At the r²SCAN level, the boron interstitial in cubic Dy2O3 (remark: this charge state isn't settled) shows a nearest-neighbour B–O distance, charge state -2 of 1.44 angstrom.